First-principles data

| Compound | experiment | Functional | Result |
|---|---|---|---|
| nine-layer rhombohedral barium ruthenate | a = 5.75, c = 21.6 Å (9R, ceramic) | r2SCAN meta-GGA | cell parameter a 5.771 Å; unit cell dimension c 21.549 Å |
| zinc aluminate spinel | - | revPBE+D3 | electronic contribution to the dielectric constant 3.43 |